Computed values

When P2/c Lu2WO6(001) contacted by Pm-3n Nb3Te(110) is calculated with r²SCAN+rVV10 with HSE06 band edges (remark: this method failed a lab check: a barrier's change between two metals on one substrate), the φBn is 0.63 eV and the φBp is 4.11 eV.

We ran r²SCAN on Ni_Ti substitutional defect at the Si(110)/C49-TiSi2(021) interface (sheet concentration of 1.19×10¹⁴ atoms/cm²) (remark: another sort of site lies lower; a nearly equal site gives another shift; the contact is strongly strained; an idealized interface; this method failed its lab check) and found that its energy difference, interstitial in the Si interior minus principal interface site is 0.95 eV, its energy of an interstitial at the interface relative to the main interface site is -0.54 eV, its relative energy of the substitutional impurity on the Ti site in the third atomic layer of C49-TiSi2, referenced to the main interface site is 0.00 eV, its relative energy of a dopant substituting for Ti in bulk C49-TiSi2 (main interface site = 0) is 1.23 eV and its interstitial site energy inside C49-TiSi2, referenced to the main interface site is -0.34 eV.

When the junction between CdS and AlAsSb (Sb fraction 0.75), pseudomorphic on MgSe(110) is calculated with HSE06 with spin–orbit coupling, the VBM of CdS relative to AlAs0.25Sb0.75 is -1.761 eV, the theoretical bandgap of CdS is 2.021 eV and the theoretical bandgap of AlAs0.25Sb0.75 is 1.207 eV.

When P21/c As2Se3(010) covered by R3m GeTe(11-20) is calculated with r²SCAN+rVV10 with HSE06 band edges, the VBM of GeTe relative to As2Se3 is 1.13 eV and the CBM of GeTe relative to As2Se3 is -0.13 eV.

When Fm-3m HfO2(110) covered by I4/mmm K2HgO2(001) is calculated with r²SCAN+rVV10 with HSE06 band edges, the VBM of K2HgO2 relative to HfO2 is -0.75 eV and the CBM of K2HgO2 relative to HfO2 is -2.89 eV.

We ran r²SCAN+rVV10 with HSE06 band edges on P63/mmc YCuO2(10-10) contacted by P63/mmc PtSb(10-11) (remark: this method failed a lab check: a barrier's change between two metals on one substrate) and found that its φBn is 2.29 eV and its φBp is 1.64 eV.

We ran r²SCAN on Si substituting for Ga at the Pd(001)/GaN(0001) interface (sheet concentration of 1.42×10¹⁴ atoms/cm²) (remark: the cell has a built-in field; a lone dopant may differ; an idealized interface; this method failed its lab check on Si and Ge) and found that its electron injection barrier at the contact is 0.74 eV and its φB,p is 1.61 eV.

We ran r²SCAN+rVV10 with HSE06 band edges on I-42d CdSnP2(110) on F-43m AlAs(110) (remark: not checked against measurements) and found that its VBM of CdSnP2 relative to AlAs is 0.24 eV and its CBM of CdSnP2 relative to AlAs is -0.54 eV.

When the ZrMo2/Ge(100) interface is calculated with r²SCAN, the γ_int is 0.00 J/m^2.

When P42/nmc ZrO2(101) covered by P63/mmc InSe(0001) is calculated with r²SCAN+rVV10 with HSE06 band edges, the VBM of InSe relative to ZrO2 is 2.52 eV and the CBM of InSe relative to ZrO2 is -2.05 eV.

When La3Si/ZrO2 is calculated with r²SCAN (remark: a learned potential made the glass; this method failed a lab check: effective work function on HfO₂), the effective work function is 3.556 eV.

We ran r²SCAN+rVV10 with HSE06 band edges on monolayer SnSe2 on Pt3Sn(111) (remark: this method failed a lab check: a barrier's change between two contacts, against spectra) and found that its φBn is 0.021 eV and its φBp is 1.414 eV.